Simulation summary

Compound	Symmetry	Functional	V/N [Å³/atom]
Rb2H2SSe	Pm	SevenNet-l3i5 (machine-learned potential)	29
CdZn5S4Te2	Cm	PBEsol	23